DFT results

Compound  Functional  Remark  Result
glassy 38ZrO2·37HfO2·25TiO2  r2SCAN with HSE06's shift  a learned potential made the glass  calculated Tauc gap 4.437 eV; refractive index at 633 nm 2.206
glassy In12Ge16Te72  r2SCAN with HSE06's shift  a learned potential made the glass; this method failed a lab check: Tauc gap, between like materials  calculated Tauc gap 0.638 eV
glassy Si16Sb10Te57Se17  r2SCAN with HSE06's shift  a learned potential made the glass; this method failed a lab check: Tauc gap, between like materials  calculated Tauc gap 0.915 eV
glassy Hf0.76Al0.13La0.11O1.061N0.546  r2SCAN with HSE06's shift  a learned potential made the glass  calculated Tauc gap 3.592 eV; refractive index at 633 nm 2.290
glassy As50Te16Se34  r2SCAN with HSE06's shift  a learned potential made the glass; this method failed a lab check: Tauc gap, between like materials  calculated Tauc gap 1.151 eV
amorphous Si60Al24Zn16 oxide  r2SCAN with HSE06's shift  a learned potential made the glass  calculated Tauc gap 5.418 eV; refractive index at 633 nm 1.578
glassy 52.7Bi2O3·47.3TeO2  r2SCAN with HSE06's shift  a learned potential made the glass  calculated Tauc gap 3.441 eV; refractive index at 633 nm 2.238
amorphous La57Si31Al6Y6 oxynitride with 29% N  r2SCAN with HSE06's shift  a learned potential made the glass  calculated Tauc gap 3.675 eV; refractive index at 633 nm 2.079
glassy Al0.67Si0.24Zr0.09O0.921N0.496  r2SCAN with HSE06's shift  a learned potential made the glass  calculated Tauc gap 4.142 eV; refractive index at 633 nm 1.856
amorphous Si56B22P22 oxide  r2SCAN with HSE06's shift  a learned potential made the glass  calculated Tauc gap 7.859 eV; refractive index at 633 nm 1.473
glassy P12Te88  r2SCAN with HSE06's shift  a learned potential made the glass; this method failed a lab check: Tauc gap, between like materials  calculated Tauc gap 0.580 eV
glassy As39Te13Se48  r2SCAN with HSE06's shift  a learned potential made the glass; this method failed a lab check: Tauc gap, between like materials  calculated Tauc gap 1.250 eV
amorphous Si65Y35 oxide  r2SCAN with HSE06's shift  a learned potential made the glass  calculated Tauc gap 6.692 eV; refractive index at 633 nm 1.676
glassy La0.95Sc0.05O1.11N0.26  r2SCAN with HSE06's shift  a learned potential made the glass  calculated Tauc gap 2.972 eV; refractive index at 633 nm 2.242
glassy As45Te32Se23  r2SCAN with HSE06's shift  a learned potential made the glass; this method failed a lab check: Tauc gap, between like materials  calculated Tauc gap 0.945 eV
glassy 49.3La2O3·32.8SiO2·17.9HfO2  r2SCAN with HSE06's shift  a learned potential made the glass  calculated Tauc gap 5.498 eV; refractive index at 633 nm 1.958
glassy 57.8HfO2·35.3TiO2·7La2O3  r2SCAN with HSE06's shift  a learned potential made the glass  calculated Tauc gap 4.414 eV; refractive index at 633 nm 2.177
glassy 54SnO2·23ZnO·14ZrO2·9WO3  r2SCAN with HSE06's shift  a learned potential made the glass  calculated Tauc gap 3.223 eV; refractive index at 633 nm 2.067
glassy Al0.89Si0.11O0.745N0.54  r2SCAN with HSE06's shift  a learned potential made the glass  calculated Tauc gap 4.478 eV; refractive index at 633 nm 1.850
glassy Si0.7Al0.22Ba0.08O0.831N0.653  r2SCAN with HSE06's shift  a learned potential made the glass  calculated Tauc gap 4.954 eV; refractive index at 633 nm 1.787
glassy Ge13Sb54Te33  r2SCAN with HSE06's shift  a learned potential made the glass; this method failed a lab check: Tauc gap, between like materials  calculated Tauc gap 0.375 eV
glassy 44.3SiO2·19.8Ta2O5·35.9HfO2  r2SCAN with HSE06's shift  a learned potential made the glass  calculated Tauc gap 5.140 eV; refractive index at 633 nm 1.851
glassy As38Se62  r2SCAN with HSE06's shift  a learned potential made the glass; this method failed a lab check: Tauc gap, between like materials  calculated Tauc gap 1.544 eV
glassy Ge22As27Te51  r2SCAN with HSE06's shift  a learned potential made the glass; this method failed a lab check: Tauc gap, between like materials  calculated Tauc gap 0.656 eV
glassy Ge42Se58  r2SCAN with HSE06's shift  a learned potential made the glass; this method failed a lab check: Tauc gap, between like materials  calculated Tauc gap 1.278 eV
glassy Ge8As10Se82  r2SCAN with HSE06's shift  a learned potential made the glass; this method failed a lab check: Tauc gap, between like materials  calculated Tauc gap 1.631 eV
glassy 62SiO2·8.7Al2O3·17.4MgO·12SrO  r2SCAN with HSE06's shift  a learned potential made the glass  calculated Tauc gap 6.178 eV; refractive index at 633 nm 1.557
amorphous Ti36Si34Nb30 oxide  r2SCAN with HSE06's shift  a learned potential made the glass  calculated Tauc gap 4.368 eV; refractive index at 633 nm 1.965
amorphous Si79B13Al8 oxide  r2SCAN with HSE06's shift  a learned potential made the glass  calculated Tauc gap 7.868 eV; refractive index at 633 nm 1.464
glassy Ge35S65  r2SCAN with HSE06's shift  a learned potential made the glass; this method failed a lab check: Tauc gap, between like materials  calculated Tauc gap 2.383 eV
glassy Ge29As34Se37  r2SCAN with HSE06's shift  a learned potential made the glass; this method failed a lab check: Tauc gap, between like materials  calculated Tauc gap 0.892 eV
amorphous Hf45Si32Al23 oxide  r2SCAN with HSE06's shift  a learned potential made the glass  calculated Tauc gap 6.023 eV; refractive index at 633 nm 1.808